C4H4O4 (Pc) / r2SCAN+rVV10 / Pugh's ductility index (B/G) 2.17 / longitudinal speed of sound 4.14 km/s / transverse elastic wave velocity v_t 2.21 km/s / average sound speed v_avg 2.47 km/s / Debye temp. 354 K / glass limit of κ_lat 1.1 W/(m K)